* reaction Rh(cod)(Cp)* → Rh(cod)* + (Cp)* on Rh(111) precovered with 5.1 O per nm², 1.57 nm² cell, cod: 1,5-cyclooctadiene: harmonic transition-state theory on r²SCAN+rVV10//rev-vdW-DF2 (remark: the same calculation in rev-vdW-DF2 missed its lab check on clean surfaces' barriers; the saddle is mainly another motion than the bond's breaking; the slab's lower magnetic state isn't used; may be too fast, as any rise to the separated fragments isn't counted) log10 of the forward rate constant in s⁻¹ (200 °C) 6.8, log10 of the forward rate constant in s⁻¹ (300 °C) 7.8, log10 of the forward rate constant in s⁻¹ (400 °C) 8.4
* gaseous Ru(OMe)⁺, quintet, cation of: methoxoruthenium: ωB97X-D3(BJ) Ru-O distance 1.800 Å
* diamond (carbon), migration of the Mn interstitial, path: the lowest for long-range travel, charge 0: GGA-PBEsol (remark: a change of spin could lower the barrier) migration barrier 2.20 eV
* CuAl$_{2}$ (copper dialuminide) (I4/mcm), free-standing (110) slab, 0.99 nm thick,, atomic layers: 9, termination: Al on both faces, as-cut spacing to next Al layer: 1.35 Å, adsorbate: ordered F on top face, coverage: 4.9 atoms/nm², temperature: 300 K, transport direction: [001], projection: atomic spheres: r²SCAN share of the ballistic conductance (layer 6 from the top, Al) 5.1 %, share of the ballistic conductance (layer 7 from the top, Cu) 28.4 %, share of the ballistic conductance (layer 8 from the top, Al) 4.6 %, share of the ballistic conductance (layer 9 from the top, Al) 10.9 %